Simulation summary

With r²SCAN, we obtain for the (101) facet of orthorhombic scandium titanium oxide (Sc2TiO5) [Pnma] an IP of 6.5 eV.